formula  space group  system  functional  hole mass (harmonic mean over directions) [m_e]
B3NP2  Imm2  +2% biaxial strain in the (100) plane  DFT (PBE)  0.294